DFT results

crystal	space group	system	method	remark	result	experiment
Ti2N2ClBr	Pmm2	-	DFT-LDA	-	formation enthalpy -1.89 eV atom⁻¹	-
CuAl3	Cmmm	-	GGA-PBE	-	density of states N(E) averaged over approximately E_F ± 0.2 eV 0.344 states/eV per atom	-
HfZrTi₂S₈	Pm, #6	-3.6% biaxial strain in the (001) plane	GGA-PBE	-	calculated VBM–CBM gap 0.32 eV	-
PtPd₂IrSi₄	Pm, #6	-	MACE-MPA-0 (machine-learned potential)	without LO-TO splitting	ω_max(Γ) 364 cm-1	-
RbAu₄Cd₆	P6̄m2, #187	-	PET-OMat-S (machine-learned potential)	-	atomic volume 23.9 Å³/atom	-
Ti₂SiGe	Pmma, #51	+4.5% biaxial strain in the (100) plane	r²SCAN	-	density of states N(E) averaged over approximately E_F ± 0.2 eV 0.334 states/eV per atom	-
ZrPtS4	P2/m	-	PBE+D3(BJ)	-	CBM effective mass 0.45 m₀	-
SnSe	-	two-dimensional structure, +1.2% biaxial strain in its plane	r²SCAN	-	softest optical mode frequency at q = 0 (negative if unstable) 54.47 cm-1	-
LiInTe2	P-4m2	-	HSEsol	-	calculated VBM–CBM gap 1.44 eV	LiInTe2 (tetragonal, I-42d): band gap 1.5 eV (direct)
CdMnTe₂	Cm, #8	+1.5% biaxial strain in the (001) plane, other dimensions held	GGA-PBE	-	CBM effective mass 0.13 m₀	-
Fe₃AlB	Pm3̄m, #221	-	PET-OMat-S (machine-learned potential)	-	formation enthalpy -0.15 eV atom⁻¹	-
LiMnRhO₄	Imma, #74	-1% uniaxial strain along [100]	PET-OMat-S (machine-learned potential)	-	ΔE vs. the undeformed cell 0.585 meV/atom; σ (uniaxial, tension positive) -1.790 GPa	-
Y₂Sc₃N₅	C2/m, #12	-1.5% biaxial strain in the (001) plane	GGA-PBEsol	-	atomic volume 12.2 Å³/atom	-
MgS	P63mc	-1.5% uniaxial strain along [1-100]	HSE06@PBE	-	calculated minimum direct band gap 4.379 eV	-
Ta₂WCN₂	P6̄m2, #187	-	optB88-vdW	-	calculated VBM–CBM gap 0.00 eV	-
PdSeS	Pca2₁, #29	+2% biaxial strain in the (001) plane	GGA-PBEsol	doubtful	density of states N(E) averaged over approximately E_F ± 0.4 eV 0.318 states/eV per atom	-